WC run on ordered NaTa₀.₅Nb₀.₅O₃ in R3, #146 (remark: doubtful: the cell and its end members may not have kept one structure) finished: energy of mixing from NaNbO3 and NaTaO3 in the R3c structure = 3.106 meV/atom